Simulation summary

Formula & Space group & Case & Theory & Remark & Result \\
\hline
CdCoNiIn & F-43m & - & DFT-HSE06 & not the ground state & computed bandgap energy 0.0 eV \\
BaSrO$_4$ & C2/m, #12 & 1 + 1 superlattice & RS-DDH & doubtful: the cells may differ in a second way, such as a distortion that only some of them made, so their differences needn't come from the stated change & computed bandgap energy 5.1 eV \\
La$_2$Lu$_2$SiGeO & P4/mmm, #123 & 2 + 2 superlattice & DFT-r2SCAN & - & volume per atom 23 Å^3/atom \\
Co$_2$AlGaGe$_2$ & Pmc2$_1$, #26 & 1 + 1 superlattice & DFT (LDA) & - & average DOS within approximately ±0.4 eV of the Fermi level 0.559 states/eV per atom \\
Zr$_2$NbVC$_2$N$_2$ & P2/m, #10 & 2 + 2 superlattice & SevenNet-0 (machine-learned potential) & - & bulk modulus K 259 GPa \\
GeSi3 & I-42d & - & DFT-r2SCAN & doubtful & average electron effective mass 0.27 m_e \\
BaPt$_2$Ag$_2$Au & Cccm, #66 & - & PET-OMAD-S (machine-learned potential) & - & bulk modulus K 104 GPa \\
Pd$_5$Sn & Cmmm, #65 & - & DFT (LDA) & - & computed bandgap energy 0.0 eV \\
LiAgP$_2$ & Cc, #9 & - & MACE-MPA-0 (machine-learned potential) & doubtful & shear modulus (VRH average) 16.72 GPa; Hill-averaged Young's modulus 44.85 GPa; frequency of the highest optical mode at Γ in the computed cell 354.4 cm-1; ν$_H$ 0.341; longitudinal wave velocity of the polycrystalline aggregate 4.117 km/s; shear sound speed (polycrystalline) 2.022 km/s \\
NbPt2 & Immm & - & DFT-r2SCAN & - & average DOS within approximately ±0.4 eV of the Fermi level 0.534 states/eV per atom \\
Co$_2$CuAl$_3$ & Cmmm, #65 & - & DFT-r2SCAN & doubtful: it includes the strain energy of another functional's geometry & formation enthalpy -0.4 eV atom⁻¹ \\
Zr$_4$C$_3$S & Cmmm, #65 & - & DFT-r2SCAN & - & volume per atom 14 Å^3/atom \\
Cu$_6$InSn & P4/mmm, #123 & 1 + 1 superlattice & r²SCAN+D3(BJ) & doubtful: it includes the strain energy of another functional's geometry & formation enthalpy 0.0 eV atom⁻¹ \\
Fe6Sc2N & P4/mmm & - & DFT-r2SCAN & - & computed bandgap energy 0.0 eV \\
YSc$_2$Pd$_3$ & P4/mmm, #123 & - & rMS-RPBEl & - & formation enthalpy -0.9 eV atom⁻¹ \\
SnGeSe$_4$ & I$\bar{4}$, #82 & 1 + 1 superlattice & GW (G₀W₀@r²SCAN) & - & photon energy at which the absorption coefficient reaches 10 μm⁻¹ 3.090 eV; spectral reflectance at 589 nm 21.63 %; refractive index n (λ = 589 nm) 2.739; extinction coefficient κ (λ = 589 nm) 0.000; refractive index n (λ = 193 nm) 2.019; extinction coefficient κ (λ = 193 nm) 1.914 \\